Computed values

BaHSBr (P63mc, No. 186) by r2SCAN+rVV10 => ρ 3.59 g/cm^3, decomposition energy ΔEd (compound minus competing phases) 37 meV/atom, crystal binding energy relative to isolated atoms 3.90 eV atom⁻¹
Cs2CdZrSe4 (Fddd, No. 70) by DFT-r2SCAN => ρ 4.24 g/cm^3, crystal binding energy relative to isolated atoms 3.67 eV atom⁻¹
Lu2FeCF2 (Immm, No. 71) by r2SCAN+rVV10 => ρ 9.29 g/cm^3, crystal binding energy relative to isolated atoms 6.08 eV atom⁻¹, N(EF) 0.407 per eV per atom
Ba6N3H2I (P-3m1) by r2SCAN+rVV10 => ρ 5.28 g/cm^3, decomposition energy ΔEd (compound minus competing phases) 19 meV/atom, crystal binding energy relative to isolated atoms 3.73 eV atom⁻¹